Simulation summary

Calculations on LaRh6Sn3Si (space group P-6m2) with r2SCAN meta-GGA yield a lanthanum 5d density of states at the Fermi energy per eV per lanthanum atom of 0.37, a lanthanum 4f density of states at the Fermi energy per eV per lanthanum atom of 0.053, a rhodium 4d density of states at the Fermi energy per eV per rhodium atom of 0.62, a tin 5s density of states at the Fermi energy per eV per tin atom of 0.024, a tin 5p density of states at the Fermi energy per eV per tin atom of 0.17 and a silicon 3p density of states at the Fermi energy per eV per silicon atom of 0.12. With r2SCAN meta-GGA, we obtain for TiRh6Ge (space group P4/mmm) a titanium 3d density of states at the Fermi energy per eV per titanium atom of 0.24, a rhodium 4d density of states at the Fermi energy per eV per rhodium atom of 0.58, a germanium 4s density of states at the Fermi energy per eV per germanium atom of 0.057 and a germanium 4p density of states at the Fermi energy per eV per germanium atom of 0.096. Calculations on LaCu2Ga5 (space group Immm) with r2SCAN meta-GGA yield a lanthanum 5d density of states at the Fermi energy per eV per lanthanum atom of 0.38, a lanthanum 4f density of states at the Fermi energy per eV per lanthanum atom of 0.13, a copper 3d density of states at the Fermi energy per eV per copper atom of 0.080, a gallium 4s density of states at the Fermi energy per eV per gallium atom of 0.063 and a gallium 4p density of states at the Fermi energy per eV per gallium atom of 0.18. Calculations on Pd5Au2Sn (space group I4/mmm) with r2SCAN meta-GGA yield a palladium 4d density of states at the Fermi energy per eV per palladium atom of 0.14, a gold 5d density of states at the Fermi energy per eV per gold atom of 0.073, a tin 5s density of states at the Fermi energy per eV per tin atom of 0.077 and a tin 5p density of states at the Fermi energy per eV per tin atom of 0.17. With r2SCAN meta-GGA, we obtain for LaAg4Sn (space group F-43m) a lanthanum 5d density of states at the Fermi energy per eV per lanthanum atom of 0.96, a lanthanum 4f density of states at the Fermi energy per eV per lanthanum atom of 0.14, a silver 4d density of states at the Fermi energy per eV per silver atom of 0.045, a tin 5s density of states at the Fermi energy per eV per tin atom of 0.13 and a tin 5p density of states at the Fermi energy per eV per tin atom of 0.35. Calculations on half-Heusler MgCuSn with r2SCAN meta-GGA yield a copper 3d density of states at the Fermi energy per eV per copper atom of 0.080, a tin 5s density of states at the Fermi energy per eV per tin atom of 0.029 and a tin 5p density of states at the Fermi energy per eV per tin atom of 0.67. Calculations on Mg8PtCu2 (space group C2/m) with r2SCAN meta-GGA yield a platinum 5d density of states at the Fermi energy per eV per platinum atom of 0.14 and a copper 3d density of states at the Fermi energy per eV per copper atom of 0.041. Calculations on Ca3Pt2Ga9 (space group Immm) with r2SCAN meta-GGA yield a calcium 3d density of states at the Fermi energy per eV per calcium atom of 0.33, a platinum 5d density of states at the Fermi energy per eV per platinum atom of 0.23, a gallium 4s density of states at the Fermi energy per eV per gallium atom of 0.043 and a gallium 4p density of states at the Fermi energy per eV per gallium atom of 0.25.